V₃Pd₅Cu (space group Imm2, No. 44), double counting: fixed, bands: pbesol, kelvin: 600 by PBEsol+DMFT at 600 K with a fixed double counting, paramagnetic → DMFT-calculated electronic gap of the paramagnet 0.0 eV, DMFT mass enhancement 1.47, linear specific-heat coefficient γ (DMFT, per f.u.) 25.2 mJ/(mol K²), largest long-lived local moment along one axis in paramagnetic DMFT 0.65 μ_B, largest equal-time local moment ⟨m_z²⟩^(1/2) from dynamical mean-field theory (DMFT) 2.11 μ_B
MnMo₃N₂ (space group Imm2, No. 44), double counting: following, bands: r2scan, kelvin: 600 by r2SCAN+DMFT at 600 K, paramagnetic → DMFT-calculated electronic gap of the paramagnet 0.0 eV, long-time local moment from DMFT 2.26 μ_B, equal-time local moment from DMFT 2.88 μ_B
TiMn₂GaC₂ (space group P6₃/mmc, No. 194), double counting: fixed, bands: r2scan, kelvin: 600 by r2SCAN+DMFT at 600 K with a fixed double counting, paramagnetic → DMFT-calculated electronic gap of the paramagnet 0.0 eV, largest long-lived local moment along one axis in paramagnetic DMFT 1.30 μ_B, largest equal-time local moment ⟨m_z²⟩^(1/2) from dynamical mean-field theory (DMFT) 2.25 μ_B
LiMn₂Ga (space group Fm3̄m, No. 225), double counting: fixed, bands: r2scan, kelvin: 600 by r2SCAN+DMFT at 600 K with a fixed double counting, paramagnetic → DMFT-calculated electronic gap of the paramagnet 0.0 eV, largest long-lived local moment along one axis in paramagnetic DMFT 3.42 μ_B, largest equal-time local moment ⟨m_z²⟩^(1/2) from dynamical mean-field theory (DMFT) 3.59 μ_B
MgNbO₃ (space group R3c, No. 161), double counting: following, bands: r2scan, kelvin: 600 by r2SCAN+DMFT at 600 K, paramagnetic → DMFT-calculated electronic gap of the paramagnet 0.0 eV, largest long-lived local moment along one axis in paramagnetic DMFT 0.60 μ_B
MoMnRh6 (space group P-6m2), double counting: fixed, bands: r2scan, kelvin: 600 by r2SCAN+DMFT at 600 K with a fixed double counting, paramagnetic → DMFT-calculated electronic gap of the paramagnet 0.0 eV, long-time local moment from DMFT 3.41 μ_B, equal-time local moment from DMFT 3.64 μ_B
Co10Ni5Pt4Ge (space group P4/mmm), double counting: fixed, bands: r2scan, kelvin: 600 by r2SCAN+DMFT at 600 K with a fixed double counting, paramagnetic → DMFT-calculated electronic gap of the paramagnet 0.0 eV, largest long-lived local moment along one axis in paramagnetic DMFT 0.82 μ_B, largest equal-time local moment ⟨m_z²⟩^(1/2) from dynamical mean-field theory (DMFT) 1.62 μ_B
Ti5MoC6 (space group C2/m) by r2SCAN+DMFT at 600 K with a fixed double counting, paramagnetic → DMFT-calculated electronic gap of the paramagnet 0.0 eV, DMFT mass enhancement 1.08, largest equal-time local moment ⟨m_z²⟩^(1/2) from dynamical mean-field theory (DMFT) 1.72 μ_B, largest long-lived local moment along one axis in paramagnetic DMFT 0.12 μ_B
MgFeGe (space group P4/nmm, No. 129), double counting: fixed, bands: r2scan, kelvin: 600 by r2SCAN+DMFT at 600 K with a fixed double counting, paramagnetic → DMFT-calculated electronic gap of the paramagnet 0.0 eV
MnSi (space group P4/mmm, No. 123) by PBEsol+DMFT at 600 K with a fixed double counting, paramagnetic → DMFT-calculated electronic gap of the paramagnet 0.0 eV, largest equal-time local moment ⟨m_z²⟩^(1/2) from dynamical mean-field theory (DMFT) 2.43 μ_B, largest long-lived local moment along one axis in paramagnetic DMFT 1.70 μ_B; vs experimental value: MnSi (P213): band gap 0 eV (a metal, no gap)
Li4Fe4CoAs5 (space group P4/n), double counting: fixed, kelvin: 600 by PBEsol+DMFT at 600 K with a fixed double counting, paramagnetic → DMFT-calculated electronic gap of the paramagnet 0.0 eV, DMFT mass enhancement 2.70, linear specific-heat coefficient γ (DMFT, per f.u.) 64.2 mJ/(mol K²), largest long-lived local moment along one axis in paramagnetic DMFT 1.10 μ_B, largest equal-time local moment ⟨m_z²⟩^(1/2) from dynamical mean-field theory (DMFT) 2.11 μ_B
RuGe2 (space group C2/m) by r2SCAN+DMFT at 600 K with a fixed double counting, paramagnetic → DMFT-calculated electronic gap of the paramagnet 0.0 eV, DMFT mass enhancement 1.10, linear specific-heat coefficient γ (DMFT, per f.u.) 1.4 mJ/(mol K²), largest equal-time local moment ⟨m_z²⟩^(1/2) from dynamical mean-field theory (DMFT) 1.47 μ_B, largest long-lived local moment along one axis in paramagnetic DMFT 0.00 μ_B
V2Mn2Fe2Si5 (space group Ibam), double counting: fixed, kelvin: 600 by PBEsol+DMFT at 600 K with a fixed double counting, paramagnetic → DMFT-calculated electronic gap of the paramagnet 0.0 eV, DMFT mass enhancement 1.80, linear specific-heat coefficient γ (DMFT, per f.u.) 64.8 mJ/(mol K²), largest long-lived local moment along one axis in paramagnetic DMFT 0.67 μ_B, largest equal-time local moment ⟨m_z²⟩^(1/2) from dynamical mean-field theory (DMFT) 1.99 μ_B
B2 CoAl (space group Pm3̄m, No. 221), double counting: fixed, bands: r2scan, kelvin: 600 by r2SCAN+DMFT at 600 K with a fixed double counting, paramagnetic → DMFT-calculated electronic gap of the paramagnet 0.0 eV, DMFT mass enhancement 1.37, linear specific-heat coefficient γ (DMFT, per f.u.) 1.8 mJ/(mol K²), largest long-lived local moment along one axis in paramagnetic DMFT 0.13 μ_B, largest equal-time local moment ⟨m_z²⟩^(1/2) from dynamical mean-field theory (DMFT) 1.28 μ_B; vs experimental value: CoAl (Pm-3m): band gap 0 eV (metallic, no gap)
Ti₅Si₄ (space group Pnma, No. 62) by PBEsol+DMFT at 600 K with a fixed double counting, paramagnetic → DMFT-calculated electronic gap of the paramagnet 0.0 eV, DMFT mass enhancement 1.20, linear specific-heat coefficient γ (DMFT, per f.u.) 14.3 mJ/(mol K²), largest equal-time local moment ⟨m_z²⟩^(1/2) from dynamical mean-field theory (DMFT) 1.65 μ_B, largest long-lived local moment along one axis in paramagnetic DMFT 0.10 μ_B
Cu₂NiSnS₄ (space group Fmm2, No. 42), double counting: fixed, bands: r2scan, kelvin: 600 by r2SCAN+DMFT at 600 K with a fixed double counting, paramagnetic → DMFT-calculated electronic gap of the paramagnet 0.0 eV, largest long-lived local moment along one axis in paramagnetic DMFT 0.64 μ_B, largest equal-time local moment ⟨m_z²⟩^(1/2) from dynamical mean-field theory (DMFT) 1.09 μ_B; vs experimental value: Cu2NiSnS4 (phase not stated): optical gap 1.35 eV (direct, Cu-rich and Ni-poor film, Tauc plot)
Sc₄TiN₅ (space group I4/mmm, No. 139) by r2SCAN+DMFT at 600 K with a fixed double counting, paramagnetic → DMFT-calculated electronic gap of the paramagnet 0.0 eV, DMFT mass enhancement 1.12, largest equal-time local moment ⟨m_z²⟩^(1/2) from dynamical mean-field theory (DMFT) 1.40 μ_B, largest long-lived local moment along one axis in paramagnetic DMFT 0.10 μ_B
TaRh (space group P4/mmm) by PBEsol+DMFT at 600 K with a fixed double counting, paramagnetic → DMFT-calculated electronic gap of the paramagnet 0.0 eV, DMFT mass enhancement 1.04, linear specific-heat coefficient γ (DMFT, per f.u.) 3.6 mJ/(mol K²), largest equal-time local moment ⟨m_z²⟩^(1/2) from dynamical mean-field theory (DMFT) 1.25 μ_B, largest long-lived local moment along one axis in paramagnetic DMFT 0.02 μ_B; vs experimental value: TaRh (phase not stated): band gap 0 eV (a metal, no gap)
Co8Ni5 (space group R-3m), double counting: fixed, bands: pbesol, kelvin: 600 by PBEsol+DMFT at 600 K with a fixed double counting, paramagnetic → DMFT-calculated electronic gap of the paramagnet 0.0 eV, DMFT mass enhancement 4.02, linear specific-heat coefficient γ (DMFT, per f.u.) 684.2 mJ/(mol K²), largest long-lived local moment along one axis in paramagnetic DMFT 1.39 μ_B, largest equal-time local moment ⟨m_z²⟩^(1/2) from dynamical mean-field theory (DMFT) 1.79 μ_B
Mo₂FeB₂ (space group P4/mbm, No. 127), double counting: fixed, bands: r2scan, kelvin: 600 by r2SCAN+DMFT at 600 K with a fixed double counting, paramagnetic → DMFT-calculated electronic gap of the paramagnet 0.0 eV, largest long-lived local moment along one axis in paramagnetic DMFT 1.52 μ_B, largest equal-time local moment ⟨m_z²⟩^(1/2) from dynamical mean-field theory (DMFT) 2.16 μ_B
ZrTiCr₂Ge₂ (space group P6̄2m, No. 189), double counting: fixed, bands: pbesol, kelvin: 600 by PBEsol+DMFT at 600 K with a fixed double counting, paramagnetic → DMFT-calculated electronic gap of the paramagnet 0.0 eV, DMFT mass enhancement 3.34, linear specific-heat coefficient γ (DMFT, per f.u.) 92.5 mJ/(mol K²), long-time local moment from DMFT 1.98 μ_B, equal-time local moment from DMFT 2.79 μ_B
Ta₄Nb₂Mn₇ (space group R3̄m, No. 166), u: 6.9, j: 0.87, double counting: fixed, bands: r2scan, kelvin: 600 by r2SCAN+DMFT at 600 K with U = 6.9 eV, J = 0.87 eV and a fixed double counting, paramagnetic → DMFT-calculated electronic gap of the paramagnet 0.0 eV, largest long-lived local moment along one axis in paramagnetic DMFT 1.32 μ_B
La₁₁CoNiSb₁₀Te (space group P1, No. 1), double counting: fixed, bands: r2scan, kelvin: 600 by r2SCAN+DMFT at 600 K with a fixed double counting, paramagnetic → DMFT-calculated electronic gap of the paramagnet 0.0 eV, largest long-lived local moment along one axis in paramagnetic DMFT 1.28 μ_B, largest equal-time local moment ⟨m_z²⟩^(1/2) from dynamical mean-field theory (DMFT) 1.67 μ_B
Fe₁₈Al₂₀Ge (space group P2/m, No. 10), double counting: fixed, bands: pbesol, kelvin: 600 by PBEsol+DMFT at 600 K with a fixed double counting, paramagnetic → DMFT-calculated electronic gap of the paramagnet 0.0 eV, DMFT mass enhancement 2.22, linear specific-heat coefficient γ (DMFT, per f.u.) 290.9 mJ/(mol K²), largest long-lived local moment along one axis in paramagnetic DMFT 1.06 μ_B, largest equal-time local moment ⟨m_z²⟩^(1/2) from dynamical mean-field theory (DMFT) 1.93 μ_B